Calculated properties

crystal  space group  system  theory  volume per atom [Å³/atom]
Ag3CuIn8  #21  biaxially strained by -3% in the (001) plane  PBE  21.6
GeSi4C  P3m1  -  PET-OMAD-S (machine-learned potential)  17.0